{"formula": "tetragonal SnHgPb₃S₅", "sg": "I4mm", "xc": "DFT-PBEsol", "mean atomic volume [Å³/atom]": 24}